Calculated properties

LaPdP (space group P63/mmc)
functional: r²SCAN-L
remark: doubtful
DOS near E_F (about ±0.4 eV): 0.339 states/eV per atom

In₆Al₇ (space group R3̄m, #166), lead substituting for indium (PbIn) (16-fold site), site fraction 1/24
functional: optB88-vdW
remark: doubtful
DOS near E_F (about ±0.4 eV): 0.411 states/eV per atom